Computed values

CsKInBi (R3m, No. 160) | r2SCAN | volume: 44 Å3/atom